First-principles data

Formula  Space group  System  Method  Remark  Result
hexagonal Mn3Ge  P6_3/mmc  -  PBEsol+DMFT  -  largest lasting moment of a d shell in the paramagnet 1.548 μB; largest instantaneous moment of a d shell 2.431 μB
IrPdNi4Ge4Si2  I4mm  -  OFR2  -  formation energy -0.18 eV/atom
tetragonal YMnSiN  P4/nmm  -  HSE06  -  density of states within about 0.2 eV of the Fermi level 0.302 states/eV per atom; spin polarisation near the Fermi level -25.16 %; largest spin moment on one atom 2.611 μB
tetragonal RbNa2TaSe4  I-42m  As incorporated on the Se sublattice (As_Se), 1 in 16  PBEsol  -  mean distance from the doped site to its nearest neighbour 2.449 Å
orthorhombic PbTe2  Pnnm  (001) slab, 11.8 Å film  rev-vdW-DF2  doubtful: the gap is so narrow that the bands may be crossed or inverted  calculated smallest direct gap 0.088 eV
tetragonal VCrPd6  P4/mmm  neutral Cr antisite on the Pd site (Cr_Pd) (next to 4 Cr and 8 Pd), 32-atom cell  HSEsol  -  density of states within about 0.4 eV of the Fermi level 0.578 states/eV per atom; spin polarisation near the Fermi level 31.30 %; net spin moment of the cell 26.36 μB; largest spin moment on one atom 3.699 μB
rhombohedral TiMoC2  R-3m  (10-10) slab, 5.3 Å film  r²SCAN  -  density of states within about 0.2 eV of the Fermi level 0.490 states/eV per atom
Sc2HfIr3  P4/mmm  (101) surface, 11.9 Å film  LDA  -  density of states within about 0.2 eV of the Fermi level 0.506 states/eV per atom
monoclinic GeSbSe  C2/m  atomically thin sheet, 2 layers  HSE06+D3  -  calculated band gap 0.85 eV
tetragonal CoPtNi2Al2  P4mm  -  r²SCAN  -  magnetic moment 0.30 μB/atom
monoclinic V4Cr3Mo2  Cm  -  SevenNet-l3i5 (machine-learned potential)  -  bulk modulus 217 GPa
ZrB2 (zirconium boride)  -  film with its surfaces parallel to the (10-11) planes, about 13 Å thick, with Ti for the outermost Zr  HSE06  -  calculated band gap 0.00 eV
Ge3Ga2Si31  Fmm2  middle pair  GFN1-xTB (tight binding)  -  interaction energy of the pair (negative for attraction) -0.080 eV
BaHfS3  Cmmm  Se substituting for S (6-fold site), 1 in 18  r²SCAN  -  substitution energy 0.48 eV
hexagonal W3MoS2Se6  P-6m2  -  r2SCAN+rVV10  -  lattice constant a 3.267 Å; lattice constant c 25.97 Å
orthorhombic MgScPt  Pnma  -  r²SCAN  -  volume 18.9 Å³/atom
Cd5Se3Te2  I-4m2  (100) surface, 4.4 Å film  PBEsol  -  surface energy 0.26 J/m2
K2CdPbO4  P2/m  neutral K vacancy (site 2 of 2), 32-atom cell  HSE06  -  calculated widest gap near the Fermi level 1.588 eV; calculated gap between filled and empty levels 0.000 eV; net spin moment of the cell 1 μB; largest spin moment on one atom 0.139 μB
InAlS2  Pnma  -  vdW-DF-cx  doubtful: it includes the strain energy of another functional's geometry  formation energy -0.89 eV/atom
hexagonal Zr6Ga2P  P-62m  -  PBEsol  -  density of states within about 0.4 eV of the Fermi level 0.930 states/eV per atom; shear modulus (Hill average) 65.04 GPa; Young's modulus (Hill average) 166.6 GPa; elastic constant C11 214.1 GPa; elastic constant C12 80.56 GPa; elastic constant C13 89.03 GPa
AgSnBi  I4mm  (100) surface, 8.4 Å film  LDA  -  density of states within about 0.2 eV of the Fermi level 0.511 states/eV per atom
KGdS2  R-3m  (11-20) surface, 8.1 Å film  r²SCAN  -  largest spin moment on one atom 6.785 μB
orthorhombic Al3PAsSb  C222_1  Sn incorporated on the Al sublattice (Sn_Al) (next to 2 P and 2 Sb), 1 in 12  HSE06  doubtful: it includes the strain energy of another functional's geometry  substitution energy 1.92 eV
trigonal K2Pb2Ge2O7  P-3  neutral O vacancy (V_O) (2-fold site), 26-atom cell, from the pure elements  r2SCAN+D3(BJ)  doubtful: it includes the strain energy of another functional's geometry  formation energy 3.79 eV